## monoclinic BaZrP2 [C2/m, monoclinic]
r2SCAN meta-GGA results
density of electronic states g(E) within roughly 0.4 eV on either side of the Fermi level: 0.161 states/eV per atom
G_VRH: 47.05 GPa
isotropic Young's modulus in the Voigt–Reuss–Hill (VRH) scheme: 116.7 GPa
Poisson's ratio from the Hill-averaged bulk and shear moduli: 0.241
polycrystalline longitudinal elastic wave velocity vl: 5.344 km/s
polycrystalline transverse sound velocity: 3.123 km/s

## trigonal Nb12Ga6BC5 [P-31m, trigonal]
BEEF-vdW results
density of electronic states g(E) within roughly 0.4 eV on either side of the Fermi level: 0.412 states/eV per atom

## trigonal Hf3Zr2TaN6 [P3m1, trigonal], P substituting for N (site 1 of 6), 4.17% P-doped
HSE06 hybrid DFT results
density of electronic states g(E) within roughly 0.4 eV on either side of the Fermi level: 0.228 states/eV per atom

## orthorhombic RhPtAl2 [Cmmm, orthorhombic], neutral Rh vacancy defect, periodic cell with 32 atoms
DFT (PBEsol) results
density of electronic states g(E) within roughly 0.4 eV on either side of the Fermi level: 0.327 states/eV per atom

## trigonal Zr2NiAu3Al2 [P3m1, trigonal]
HSE06 hybrid DFT results
density of electronic states g(E) within roughly 0.4 eV on either side of the Fermi level: 0.345 states/eV per atom
G_VRH: 64.91 GPa
isotropic Young's modulus in the Voigt–Reuss–Hill (VRH) scheme: 170.3 GPa
elastic tensor component C11: 237.9 GPa
elastic tensor component C12: 115.9 GPa
elastic tensor component C13: 92.64 GPa

## rhombohedral TiW [R3, rhombohedral], neutral interstitial H atom, periodic cell with 32 atoms
r²SCAN+D3(BJ)-ATM results
remark: doubtful: the average over energy may be far from the value at the Fermi level itself, and can even change the other way
density of electronic states g(E) within roughly 0.4 eV on either side of the Fermi level: 0.892 states/eV per atom

## L12 FePd3
AM05 results
density of electronic states g(E) within roughly 0.4 eV on either side of the Fermi level: 1.123 states/eV per atom
spin polarisation in the vicinity of the Fermi level: -53.54 %
maximum site-projected spin moment: 3.246 Bohr magnetons
measured: ordered moment 3.1 μB (Cu3Au type, for Fe, atomically ordered, neutron diffraction)

## monoclinic In5Ga2Sn4 [C2/m, monoclinic], neutral Sn vacancy defect (8-fold site), periodic cell with 33 atoms
DFT (PBEsol) results
density of electronic states g(E) within roughly 0.4 eV on either side of the Fermi level: 0.472 states/eV per atom

## orthorhombic YTiCu5Pd [Pmm2, orthorhombic]
DFT (PBEsol) results
density of electronic states g(E) within roughly 0.4 eV on either side of the Fermi level: 0.593 states/eV per atom
formation energy referenced to the Pmm2 phases of YTiPd6 and YTiCu6: -16.30 meV atom⁻¹

## cubic Ti4P3 [I-43d, cubic], neutral P self-interstitial, periodic cell with 28 atoms
rVV10 results
density of electronic states g(E) within roughly 0.4 eV on either side of the Fermi level: 0.699 states/eV per atom

## tetragonal VMo7 [P4/mmm, tetragonal], Ta substituting for vanadium, 1 in every 4 substituted
HISS results
density of electronic states g(E) within roughly 0.4 eV on either side of the Fermi level: 0.370 states/eV per atom

## 2H-NbSe2 [P63/mmc, hexagonal], Sc substituting for Nb, 25% Sc-doped
DFT-LDA results
density of electronic states g(E) within roughly 0.4 eV on either side of the Fermi level: 0.778 states/eV per atom

## trigonal HfZr2Se3Te3 [P3m1, trigonal]
r²SCAN+D3(BJ) results
density of electronic states g(E) within roughly 0.4 eV on either side of the Fermi level: 0.204 states/eV per atom

## hexagonal SrAuSi [P-6m2, hexagonal], Ga substituting for Si, 1 in every 8 substituted
DFT (PBEsol) results
density of electronic states g(E) within roughly 0.4 eV on either side of the Fermi level: 0.569 states/eV per atom

## monoclinic TaW2 [P21/m, monoclinic]
DFT (PBEsol) results
density of electronic states g(E) within roughly 0.4 eV on either side of the Fermi level: 0.456 states/eV per atom
G_VRH: 131.9 GPa
isotropic Young's modulus in the Voigt–Reuss–Hill (VRH) scheme: 342.7 GPa
Poisson's ratio from the Hill-averaged bulk and shear moduli: 0.299
polycrystalline longitudinal elastic wave velocity vl: 4.960 km/s
polycrystalline transverse sound velocity: 2.655 km/s

## monoclinic ZrTiSe4 [P2/m, monoclinic], Sc substituting for Ti, 1 in every 4 substituted
HSE06+D3(BJ) results
density of electronic states g(E) within roughly 0.4 eV on either side of the Fermi level: 0.175 states/eV per atom